monoclinic Ca2BiF (#14) by DFT-HSE06 → theoretical band gap E_g 1.8 eV
N2 adsorbed on NaF(001) under −2% strain by PBE-D3 → distance from the adsorption site 2.70 Å, shift of the vacuum level -0.031 eV